DFT results

According to RPA@r2SCAN, MgZrCoIn (space group F-43m) has a ΔEf of -0.17 eV per atom.

According to OFR2, RaSrCaFeO6 (space group F-43m) has a ΔEf of -2.23 eV per atom.

At the MACE-MPA-0 (machine-learned potential) level, AlSn2NbO6 (space group Amm2) (remark: doubtful: it relaxed to a cell whose proportions differ from the given one's by over 8%) shows a ΔEf of -2.20 eV per atom.

According to PBEsol, WGeO4 (space group P-42_1m) has a ΔEf of -1.77 eV per atom.

According to SevenNet-0 (machine-learned potential), Cr6WSi (space group Pm-3) has a ΔEf of -0.23 eV per atom.

According to r2SCAN, In3GaP2Sb2 (space group Pm) has a ΔEf of -0.20 eV per atom.

At the PET-MAD-S 1.6 (machine-learned potential) level, MgPb4S5 (space group R-3m) shows a ΔEf of -0.87 eV per atom.

At the LDA level, Zr2GaC (space group P63/mmc) (remark: doubtful: it includes the strain energy of another functional's geometry) shows a ΔEf of -0.80 eV per atom.

According to r2SCAN, V3Sb2 (space group R-3m) has a ΔEf of -0.21 eV per atom.

At the MACE-MPA-0 (machine-learned potential) level, barium antimonate (BaSb2O6) (space group P-31m) shows a ΔEf of -2.09 eV per atom.

At the MS-B86bl level, Ga5AlN2As4 (space group Cm) (remark: doubtful: it includes the strain energy of another functional's geometry) shows a ΔEf of -0.18 eV per atom.

At the MACE-MPA-0 (machine-learned potential) level, U2Nb (space group I4/mmm) shows a ΔEf of 0.12 eV per atom.

According to PET-OMAD-S (machine-learned potential), Au2InSeS2 (space group Cc) has a ΔEf of -0.18 eV per atom.

According to PBEsol, MgSnPBi (space group I2_12_12_1) has a ΔEf of -0.10 eV per atom.

According to PET-OMat-S (machine-learned potential), VAu2 (space group C2/m) has a ΔEf of -0.01 eV per atom.

At the HSE06 level, Pb2SnZnTe4 (space group P4/mmm) (remark: doubtful: it includes the strain energy of another functional's geometry) shows a ΔEf of -0.30 eV per atom.

According to SevenNet-0 (machine-learned potential), LiOsAs2O6 (space group R3) has a ΔEf of -1.19 eV per atom.

According to r2SCAN, Mn2Ta2CSi2 (space group I4/mmm) (remark: doubtful) has a ΔEf of -0.33 eV per atom.

At the PET-OMat-S (machine-learned potential) level, MgK2SiTeSe3 (space group Cm) shows a ΔEf of -0.94 eV per atom.

According to LDA, CaMgPH (space group P6_3mc) has a ΔEf of -0.88 eV per atom.

At the SevenNet-0 (machine-learned potential) level, TiAg2Al (space group Fm-3m) shows a ΔEf of -0.10 eV per atom.

At the r2SCAN level, Sr2Si3 (space group Cmcm) shows a ΔEf of -0.45 eV per atom.

At the WC level, TiAlTa2O8 (space group P2) (remark: doubtful: it includes the strain energy of another functional's geometry) shows a ΔEf of -2.93 eV per atom.

According to TPSS, WInO4 (space group Cmmm) (remark: doubtful: it includes the strain energy of another functional's geometry) has a ΔEf of -1.77 eV per atom.

At the PBEsol level, Au6In2Bi (space group C2/m) shows a ΔEf of -0.05 eV per atom.

According to PET-OMat-S (machine-learned potential), LaAu4Ge3 (space group P4/mmm) has a ΔEf of -0.39 eV per atom.

At the SG4 level, Y3Au2Mg3 (space group P-62m) shows a ΔEf of -0.48 eV per atom.

According to AM05, In2B3N5 (space group I-4m2) (remark: doubtful: it includes the strain energy of another functional's geometry) has a ΔEf of -0.37 eV per atom.

According to optB86b-vdW, Ta2NbRe4 (space group C2/m) has a ΔEf of -0.16 eV per atom.

At the MACE-MPA-0 (machine-learned potential) level, AsSb (space group P6_3/mmc) (remark: doubtful: it includes the strain energy of another functional's geometry) shows a ΔEf of 0.13 eV per atom.

At the PET-OMat-S (machine-learned potential) level, AgSc2AsSe2 (space group I-4m2) shows a ΔEf of -0.94 eV per atom.

According to r2SCAN, NiTlSe (space group C2/m) has a ΔEf of -0.25 eV per atom.